Computed values

According to PBEsol, substitutional N on the O site (site 2 of 3) in BaO3Ti in Pmm2 (1-in-24 doping, with +0.8% equibiaxial strain parallel to (100)) has a substitution energy of 5.16 eV.
At the PBE level, substitutional Br on the S site in wurtzite CdS in P63mc (1 in every 18 substituted) (remark: doubtful) shows a substitution energy of 0.63 eV.
At the r2SCAN level, Al on a lattice site in Si-I (1 in every 54 substituted) (remark: doubtful) shows a substitution energy of 1.00 eV.
According to PBEsol, substitutional Cl on the O site (site 2 of 2) in Mg2O4Si in P-3m1 (1 in every 24 substituted) has a substitution energy of 5.36 eV.
According to SevenNet-0 (machine-learned potential), substitutional In on the Cd site in Al2CdO4 in I41/amd (1 in every 4 substituted) has a substitution energy of 0.21 eV.
At the PBE+D3(BJ) level, substitutional Al on the Ga site (site 1 of 4) in Ga4SSe3 in P3m1 (1 in every 16 substituted) (remark: doubtful) shows a substitution energy of -0.22 eV.
At the PBEsol level, V substituting for Hf in Hf2GeSiTe2 in P-4m2 (1 in 8) shows a substitution energy of 1.78 eV.
According to PBEsol, Mn substituting for Zn (site 1 of 2) in CdZnS2 in P3m1 (1 in 8) has a substitution energy of 0.64 eV.
According to PET-OMAD-S (machine-learned potential), substitutional Nb on the Ta site in MoS2Se2Ta in P3m1 (1 in every 4 substituted) (remark: doubtful: it includes the strain energy of another functional's geometry) has a substitution energy of -0.09 eV.
At the LDA level, substitutional Cl on the O site in rutile-type O2Ru (1 in every 16 substituted) (remark: doubtful: it includes the strain energy of another functional's geometry) shows a substitution energy of 2.63 eV.
According to PET-OMat-S (machine-learned potential), substitutional Se on the As site (next to 3 B and 1 Ga) in As3BGaIn in P3m1 (1 in every 12 substituted) has a substitution energy of -0.54 eV.
According to PBE, O substituting for N in Ca2NH in P-3m1 (1 in 9) has a substitution energy of -3.16 eV.
At the r2SCAN level, substitutional Mg on the Sn site in CSi6Sn in P1 (1 in every 4 substituted) (remark: doubtful: it includes the strain energy of another functional's geometry) shows a substitution energy of -0.16 eV.
At the PBE level, substitutional Bi on the Ge site (next to 3 Ge and 1 Si) in CGe3Si2 in P3m1 (1 in every 12 substituted) (remark: doubtful: it includes the strain energy of another functional's geometry) shows a substitution energy of 1.78 eV.
According to PBEsol, substitutional Pt on the Ni site in HfNi2Si2 in I4/mmm (1 in every 10 substituted) has a substitution energy of 0.03 eV.
At the PBE level, substitutional Ta on the Ti site (site 1 of 2) in HfS8Ti2Zr in Pm (1 in every 4 substituted) (remark: doubtful: it includes the strain energy of another functional's geometry) shows a substitution energy of 1.00 eV.
At the LDA level, As substituting for Si (next to 4 Co and 6 Ni) in CoNi3Si2 in Pmc21 (1 in 8) (remark: doubtful: it includes the strain energy of another functional's geometry) shows a substitution energy of 1.16 eV.
At the RPBE+D3 level, substitutional Pb on the In site (next to 3 As and 1 P) in AsGaInP in P3m1 (1 in every 8 substituted) (remark: doubtful: it includes the strain energy of another functional's geometry) shows a substitution energy of 1.13 eV.
At the rev-vdW-DF2 level, substitutional Cl on the S site in Pb3S2Se in I4/mmm (1 in every 10 substituted) shows a substitution energy of -0.30 eV.
According to LDA, substitutional Zn on the Al site in AlO3Sc in R32 (1 in every 8 substituted) (remark: doubtful: it includes the strain energy of another functional's geometry) has a substitution energy of 6.00 eV.
According to PET-OMat-S (machine-learned potential), Hf substituting for Zr in rock-salt ZrN in Fm-3m (1 in 16) has a substitution energy of -0.04 eV.
According to LDA, substitutional In on the Cd site in AsCd2P3 in C2 (1 in every 8 substituted) (remark: doubtful: it includes the strain energy of another functional's geometry) has a substitution energy of 0.35 eV.
According to rev-vdW-DF2, substitutional S on the Te site in HfSe3TeZr in P3m1 (1 in every 4 substituted) has a substitution energy of -1.33 eV.
At the LDA level, substitutional Bi on the Sn site in Si3Sn in P-4m2 (1 in every 8 substituted) (remark: doubtful: it includes the strain energy of another functional's geometry) shows a substitution energy of 1.07 eV.